DFT results

1. ZnAs2 in Pna21, #33: r2SCAN+D4 net spin moment 0.0 Bohr magnetons per atom